Calculated properties

When Sn5Ge (tin germanide) (space group Cm, #8) (+3.6% biaxial strain in the (010) plane) is calculated with PET-MAD-S 1.6 (machine-learned potential), the energy relative to the unstrained cell is 16.76 meV/atom and the mean in-plane stress, positive in tension is 2.209 GPa.
We ran DFT (PBEsol) on V2RuFe intermetallic (space group P4/mmm, #123) and found that its net magnetic moment is 0.3 μB/atom.